Calculated properties

C₃HAg₂N₃O₃ (space group #15) by r2SCAN+rVV10 → elastic constant (C11) 142 GPa, elastic constant (C12) 60.5 GPa, elastic constant (C13) 59.8 GPa, elastic constant (C22) 158 GPa, elastic constant (C23) 29.3 GPa, elastic constant (C33) 49.8 GPa
1T-tantalum carbosulfide by r2SCAN+rVV10 → reflectance (450 nm) 33 %, reflectance (550 nm) 27 %, reflectance (633 nm) 22 %, reflectance (650 nm) 26 %
In2 La1 Sb4 Sr2 (space group #12) by r2SCAN+rVV10 → bulk modulus 34 GPa
KTlTaBr6 (space group P-31c) by r2SCAN+rVV10 → quadrupole coupling size (Br) 142 MHz, highest NQR line (Br) 75.4 MHz
Nb1 Ni3 V1 (space group #63) by DFT-r2SCAN → nearest neighbours (V–Ni) 2.35 Å, nearest neighbours (Ni–Ni) 2.43 Å, nearest neighbours (Nb–Ni) 2.47 Å
Tl5MnCl8 (space group Cmmm) by r2SCAN+U+rVV10 → sizes of spin moments (with spin-orbit coupling, Mn) 3.79 μB
Br10 N1 Re2 Tl3 (space group #139) by r2SCAN+rVV10 → quadrupole coupling size (N) 2.68 MHz, highest NQR line (N) 2.01 MHz
perovskite calcium zirconium sulfide (space group #62) by r2SCAN shifted to the HSE06 gap → refractive index at long wavelengths 2.79, electronic permittivity 7.79, refractive index at 589 nm 3.34, birefringence at long wavelengths 0.073, birefringence at 589 nm 0.146, onset of direct absorption at 1 per μm 2.17 eV
C₁₁H₁₂Cl₂N₂OS (space group #2) by r2SCAN+rVV10 shifted to the HSE06 gap → onset of direct absorption at 1 per μm 4.16 eV, calculated onset above band gap 0.04 eV, onset of direct absorption at 10 per μm 4.61 eV, direct absorption at 589 nm 0.00 per μm, efficiency of an ideal solar cell 0.5 μm thick by direct absorption 0.0 %
Ni1 O8 Ta2 Zn2 (space group #15) by r2SCAN+U → mean electron effective mass 3.30 electron masses
Au2 Cu2 In1 (space group #12) by DFT-r2SCAN → elastic constant (C46) 0.8 GPa
Ca5 La1 S6 (space group #12) by DFT-r2SCAN → electrons per atom (filled shells, La 5d) 2.1, electrons per atom (filled shells, La 4f) 0.2, band centre from the Fermi level (filled shells, La 4f) -4.04 eV, electrons per atom (filled shells, S 3p) 5.2, band centre from the Fermi level (filled shells, S 3p) -4.58 eV
Mn3 Ni8 Sc1 (space group #156) by DFT-r2SCAN → field gradient Vzz (Sc) -0.06 ×10²¹ V/m², field gradient's asymmetry (Sc) 0.00, quadrupole coupling size (Sc) 0.339 MHz, highest NQR line (Sc) 0.073 MHz
CuMg(SeO3)2 (space group C2/m) by r2SCAN+U → mean spins with what they induce (Cu) 1 μB
ordered Sc₃SiSe₀.₅S₁.₅ (space group #12) by DFT-r2SCAN → field gradient Vzz (Si) -0.66 ×10²¹ V/m², field gradient's asymmetry (Si) 0.40, field gradient Vzz (Se) 1.79 ×10²¹ V/m², field gradient's asymmetry (Se) 0.60
Al1 Au12 Cu3 (space group #123) by DFT-r2SCAN → plasma frequency 6.54 eV, rms Fermi velocity 9.53 ×10⁵ m/s, resistivity times mean free path 11.4 ×10⁻¹⁶ Ω m², lowest plasma frequency 6.54 eV, highest plasma frequency 6.55 eV, resistivity times mean free path along best axis 11.2 ×10⁻¹⁶ Ω m²